compound & system & method & remark & nearest-neighbor distance of Rh [Å] \\
\hline
Rh atom inserted into amorphous ZrO$_2$ & charge state +2, averaged over the lowest-energy site in each cell & r²SCAN & this method missed its lab check; a learned potential made the glass & 2.02 \\
an extra Rh atom in amorphous Ta3N5 & charge +1, mean over cells' lowest sites & r²SCAN & this method missed its lab check; a learned potential made the glass & 2.04 \\